{"compound": "SiO2 glass of ordinary density modelled by the bond-switching method", "system": "one CO2 molecule, bottleneck of the migration path in one cell (ring of 8 Si, 8 O), centred 2.42 Å from the nearest unperturbed host atom, with a shortest contact of 2.63 Å between O and O", "method": "rev-vdW-DF2 on r2SCAN+rVV10 geometries", "remark": "not checked against measurements; the glass is a bond-switching model", "Ea for permeation (highest transition state on the easiest route through the glass vs. the free gas) [eV]": 0.22, "migration energy Em (deepest site to the peak of the lowest-barrier path across the glass) [eV]": 0.71}